TaNbV2N4 in Pmm2, +3% biaxial strain in the (001) plane
functional: DFT (PBE)
density of states within about 0.2 eV of the Fermi level: 0.106 states/eV per atom
energy relative to the unstrained cell: 38.35 meV/atom
mean in-plane stress, positive in tension: 19.81 GPa

antifluorite Mg2Sn
functional: PW91
density of states within about 0.2 eV of the Fermi level: 0.079 states/eV per atom

Cu2TlS2 in I4/mmm
functional: TPSS
density of states within about 0.2 eV of the Fermi level: 0.577 states/eV per atom

MnFe2Co2 in Fmmm, +0.75% biaxial strain in the (001) plane
functional: DFT (PBE)
density of states within about 0.2 eV of the Fermi level: 1.095 states/eV per atom
spin polarisation near the Fermi level: 9.23 %
largest spin moment on one atom: 2.464 μB

hexagonal Ni2In
functional: SCAN
remark: doubtful: the average over energy may be far from the value at the Fermi level itself, and can even change the other way
density of states within about 0.2 eV of the Fermi level: 0.617 states/eV per atom

CuScF2Br2 in P4mm
functional: BLYP
density of states within about 0.2 eV of the Fermi level: 0.123 states/eV per atom

B3SbN2As2 in P3m1, on the lattice of B3AlN2As2
functional: AM05
density of states within about 0.2 eV of the Fermi level: 0.213 states/eV per atom

NbW2S5Se, 2D sheet
functional: r2SCAN meta-GGA
density of states within about 0.2 eV of the Fermi level: 0.320 states/eV per atom

Al2AsSb in P4/mmm, at 4 GPa
functional: r2SCAN meta-GGA
density of states within about 0.2 eV of the Fermi level: 0.470 states/eV per atom

TiNbN2 in P-6m2
functional: DFT (PBE)
density of states within about 0.2 eV of the Fermi level: 0.475 states/eV per atom
mean Fermi velocity: 3.559 10⁵ m/s

FeCoNi2B2 in Fmm2, +1.5% shear strain between [100] and [010]
functional: DFT (PBE)
density of states within about 0.2 eV of the Fermi level: 0.916 states/eV per atom
spin polarisation near the Fermi level: -38.84 %
largest spin moment on one atom: 2.058 μB
energy relative to the unstrained cell: 0.663 meV/atom
shear stress: 1.612 GPa

Hf3Pt in P63/mmc, at 10 GPa
functional: LDA (VWN)
density of states within about 0.2 eV of the Fermi level: 0.951 states/eV per atom